Relaxed structures from a DFT study of perovskite BaZrO3 with 1 Al for Zr and 1 Ta for Zr in 8 formula units; lowest arrangement found, stress-free

They can include metastable forms, forms that only their symmetry keeps from distorting, and reference structures, such as a clean host or a free molecule. Many lattices were held, and may come from another functional. Learned potentials proposed many of the starting structures, and made any amorphous part.

A crystal, started in the perovskite structure (AlBa8TaZr6O24), loosely relaxed in PBEsol with the lattice free:
{"group": "P4/mmm", "cell": {"a": 8.269, "c": 8.265}, "sites": [["Al", "1a", 0, 0, 0], ["Ba", "8r", 0.2421, 0.2421, 0.2452], ["O", "2g", 0, 0, 0.2414], ["O", "2h", 0.5, 0.5, 0.2404], ["O", "4i", 0, 0.5, 0.2485], ["O", "4l", 0, 0.2442, 0], ["O", "4m", 0, 0.2497, 0.5], ["O", "4n", 0.258, 0.5, 0], ["O", "4o", 0.2505, 0.5, 0.5], ["Ta", "1c", 0.5, 0.5, 0], ["Zr", "1b", 0, 0, 0.5], ["Zr", "1d", 0.5, 0.5, 0.5], ["Zr", "2e", 0, 0.5, 0.5], ["Zr", "2f", 0, 0.5, 0]]}

A crystal, started in the perovskite structure (AlBa8TaZr6O24), loosely relaxed in PBEsol with the lattice free:
{"group": "P4/m", "cell": {"a": 8.253, "c": 8.282}, "sites": [["Al", "1a", 0, 0, 0], ["Ba", "8l", 0.2417, 0.7574, 0.2442], ["O", "2g", 0, 0, 0.242], ["O", "2h", 0.5, 0.5, 0.2404], ["O", "4i", 0, 0.5, 0.2486], ["O", "4j", 0.0039, 0.756, 0], ["O", "4j", 0.2579, 0.4952, 0], ["O", "4k", 0.0248, 0.2498, 0.5], ["O", "4k", 0.2506, 0.5267, 0.5], ["Ta", "1c", 0.5, 0.5, 0], ["Zr", "1b", 0, 0, 0.5], ["Zr", "1d", 0.5, 0.5, 0.5], ["Zr", "2e", 0, 0.5, 0], ["Zr", "2f", 0, 0.5, 0.5]]}

A crystal, started in the perovskite structure (AlBa8TaZr6O24), relaxed in PBEsol with the lattice free:
{"group": "Pm-3m", "cell": {"a": 8.267}, "sites": [["Al", "1a", 0, 0, 0], ["Ba", "8g", 0.242, 0.242, 0.242], ["O", "6e", 0, 0, 0.2426], ["O", "6f", 0.2579, 0.5, 0.5], ["O", "12h", 0, 0.2507, 0.5], ["Ta", "1b", 0.5, 0.5, 0.5], ["Zr", "3c", 0, 0.5, 0.5], ["Zr", "3d", 0, 0, 0.5]]}

A crystal, started in the perovskite structure (AlBa8TaZr6O24), relaxed in r2SCAN+rVV10 with the lattice free:
{"group": "Pm-3m", "cell": {"a": 8.288}, "sites": [["Al", "1a", 0, 0, 0], ["Ba", "8g", 0.2422, 0.2422, 0.2422], ["O", "6e", 0, 0, 0.2421], ["O", "6f", 0.2584, 0.5, 0.5], ["O", "12h", 0, 0.2508, 0.5], ["Ta", "1b", 0.5, 0.5, 0.5], ["Zr", "3c", 0, 0.5, 0.5], ["Zr", "3d", 0, 0, 0.5]]}

A crystal, started in the perovskite structure (AlBa8TaZr6O24), relaxed in LDA with the lattice free:
{"group": "P4/m", "cell": {"a": 8.2, "c": 8.21}, "sites": [["Al", "1d", 0.5, 0.5, 0.5], ["Ba", "8l", 0.2579, 0.2579, 0.2583], ["O", "2g", 0, 0, 0.2423], ["O", "2h", 0.5, 0.5, 0.2577], ["O", "4i", 0, 0.5, 0.2493], ["O", "4j", 0.0142, 0.7577, 0], ["O", "4j", 0.2493, 0.4853, 0], ["O", "4k", 0.0049, 0.2493, 0.5], ["O", "4k", 0.2579, 0.5034, 0.5], ["Ta", "1a", 0, 0, 0], ["Zr", "1b", 0, 0, 0.5], ["Zr", "1c", 0.5, 0.5, 0], ["Zr", "2e", 0, 0.5, 0], ["Zr", "2f", 0, 0.5, 0.5]]}
